First-principles data

[PBEsol] Pb4Cd2Sn2AsTe7 (space group Cm), middle pair: theoretical highest occupied to lowest unoccupied eigenvalue gap = 0.000 eV
[HSE06] tetragonal ordered CuGa₀.₅Al₀.₅Se₂ (space group No. 121), tin at the aluminum position, 1 out of 5: theoretical highest occupied to lowest unoccupied eigenvalue gap = 0.198 eV, total magnetic moment per cell = 1 μB, largest single-site spin moment (m_max) = 0.156 μB
[r2SCAN0] rhombohedral Ca₄IrO₆ (space group No. 167), silicon at the oxygen position, 1 out of 24: theoretical highest occupied to lowest unoccupied eigenvalue gap = 1.509 eV, total magnetic moment per cell = 2 μB, largest single-site spin moment (m_max) = 0.575 μB
[HSE06] 2H-WTe2 (space group P63/mmc), Au substituting for W, 1 in 8: theoretical highest occupied to lowest unoccupied eigenvalue gap = 0.000 eV
[r2SCAN+rVV10] monoclinic ordered HfS₁.₂₅Te₀.₇₅ (space group No. 6): theoretical highest occupied to lowest unoccupied eigenvalue gap = 0.000 eV
[PBE0] triclinic Ca₅Ge₃O₁₁ (space group No. 2), phosphorus at the oxygen position (site 4 of 11), 1 out of 22: theoretical highest occupied to lowest unoccupied eigenvalue gap = 2.603 eV, total magnetic moment per cell = 1 μB, largest single-site spin moment (m_max) = 0.416 μB
[HSE06] Zr2PdS4 (space group I41/amd): theoretical highest occupied to lowest unoccupied eigenvalue gap = 0.109 eV
[r2SCAN+D3(BJ)-ATM] trigonal BaTiV₂O₈ (space group No. 164), bromine at the oxygen position (1-fold site), 1 out of 24 (remark: doubtful: the run may have ended in a false, metastable or unconverged electronic or spin state): theoretical highest occupied to lowest unoccupied eigenvalue gap = 0.000 eV
[rVV10] monoclinic GeSb₂Se₂Te₂ (space group No. 8), arsenic at the tellurium position (next to 3 Sb), 1 out of 12: theoretical highest occupied to lowest unoccupied eigenvalue gap = 0.000 eV
[r2SCAN] tetragonal ordered InP₀.₅As₀.₂₅Sb₀.₂₅ (space group No. 115), silicon at the antimony position, 1 out of 4: theoretical highest occupied to lowest unoccupied eigenvalue gap = 0.000 eV, theoretical widest band gap in the vicinity of the Fermi level = 0.243 eV
[HSE06] SrGa4O7 (space group C2/c), P substituting for O (site 1 of 4), 1 in 14 (remark: doubtful: a missing or small moment may come from starting with too little spin, or none): theoretical highest occupied to lowest unoccupied eigenvalue gap = 0.000 eV
[optPBE-vdW] rhombohedral ordered InP₀.₃₇₅As₀.₅Sb₀.₁₂₅ (space group No. 160), neutral copper interstitial, 48-atom host supercell: theoretical highest occupied to lowest unoccupied eigenvalue gap = 0.000 eV